Within PBEsol at r2SCAN's lattice, Sn on Ga's site next to interstitial H in wurtzite GaN in P63mc (charge 0, Cs symmetry) is found to have a length of the H–Sn bond at the defect center in a supercell of 72 lattice sites with single-k-point sampling of 1.837 angstrom.